Computed values

beta-Si3N4 (P63/m), vacancy of Si next to interstitial O, charge -3, spin 1/2, about Cs symmetry, nucleus: N with 2 Si at 1.61 to 1.62 Å, 2.71 Å from the atom with the most spin, mean of 2 alike by DFT-HSE06 -> isotropic ¹⁴N hyperfine coupling a 1.92 MHz, axial ¹⁴N hyperfine coupling b (A∥ = a + 2b) 0.94 MHz, quadrupole coupling eQVzz/h of ¹⁴N 1.05 MHz, field-gradient asymmetry η 0.49, net spin on the atom (in its Voronoi cell) 0.014 electrons, net s spin on the atom (in its PAW sphere) 0.001 electrons
hexagonal gallium mononitride, vacancy–fluorine complex (V(Ga)–Fᵢ), charge -1, spin 1/2, about C1 symmetry, nucleus: N with 4 Ga at 1.94 to 1.96 Å, 2.92 Å from the atom with the most spin by PBEsol on HSE06 geometries -> isotropic ¹⁴N hyperfine coupling a 4.13 MHz, axial ¹⁴N hyperfine coupling b (A∥ = a + 2b) 1.95 MHz, quadrupole coupling eQVzz/h of ¹⁴N -0.17 MHz, net spin on the atom (in its Voronoi cell) 0.037 electrons